We ran r2SCAN on Ag2S (Cmcm, orthorhombic) and found that its F_vib(50 K) is 20 meV atom⁻¹, its F_vib(100 K) is 10 meV atom⁻¹, its F_vib(200 K) is -23 meV atom⁻¹, its F_vib(298 K) is -68 meV atom⁻¹, its F_vib(600 K) is -248 meV atom⁻¹ and its F_vib(1000 K) is -546 meV atom⁻¹.